Q: What does DFT (r2SCAN) give for Sc8RhGa3 (P63mc)?
A: The n(Sc 3d) per atom summed over filled states is 1.8, the normalized first moment of the occupied Sc 3d projected density of states about EF is -1.52 eV, the n(Rh 4d) per atom summed over filled states is 8.3, the normalized first moment of the occupied Rh 4d projected density of states about EF is -2.95 eV, the n(Ga 4s) per atom summed over filled states is 1.3 and the normalized first moment of the occupied Ga 4s projected density of states about EF is -6.53 eV.

Q: What does DFT (r2SCAN) give for LiScCr2O8 (I-4m2)?
A: The n(Sc 3d) per atom summed over filled states is 1.1, the barycentre of the filled part of the Sc 3d band referenced to the valence band edge Ev is -2.91 eV, the n(Cr 3d) per atom summed over filled states is 3.9, the barycentre of the filled part of the Cr 3d band referenced to the valence band edge Ev is -3.92 eV, the n(O 2p) per atom summed over filled states is 4.7 and the barycentre of the filled part of the O 2p band referenced to the valence band edge Ev is -2.31 eV.

Q: What does r²SCAN+U give for Na2ZnU2(C2O4)6·4H2O (P-1)?
A: The n(H 1s) per atom summed over filled states is 0.4, the barycentre of the filled part of the H 1s band referenced to the valence band edge Ev is -7.99 eV, the n(C 2p) per atom summed over filled states is 1.9, the barycentre of the filled part of the C 2p band referenced to the valence band edge Ev is -7.28 eV, the n(O 2p) per atom summed over filled states is 4.7 and the barycentre of the filled part of the O 2p band referenced to the valence band edge Ev is -4.32 eV.

Task: estimate the r²SCAN+rVV10 result for MgSbS2Cl (C2/m).
Answer: n(Sb 5s) per atom summed over filled states 1.9, barycentre of the filled part of the Sb 5s band referenced to the valence band edge Ev -7.81 eV, n(Sb 5p) per atom summed over filled states 2.3, n(S 3p) per atom summed over filled states 4.8, barycentre of the filled part of the S 3p band referenced to the valence band edge Ev -2.53 eV and n(Cl 3p) per atom summed over filled states 5.7